First-principles data

rhombohedral Ca2Zn17 (space group R-3m, No. 166) | r²SCAN | mean interband contribution to Im ε between 800 and 2500 nm 57.0 | mean absorption cross section per unit volume of a small sphere in water at wavelengths from 700 to 1350 nm 3.7 μm² per μm³ | mean absorption cross section per unit volume of a small sphere in water at wavelengths from 400 to 700 nm 9.8 μm² per μm³
monoclinic TiSn6O8 (space group P21/c, No. 14) | r²SCAN | ΔHf -1.73 eV atom⁻¹
tetragonal Ir2WO6 (space group P42/mnm, No. 136) | HSE06, intrinsic part, bands filled at 300 K | spin Hall conductivity (HSE06) 24 ħ/e S/cm | σSH (HSE06, spin ∥ spin current) 0 ħ/e S/cm
rhombohedral Li2YScC2 (space group R3m, No. 160) | r²SCAN | ΔHf -0.29 eV atom⁻¹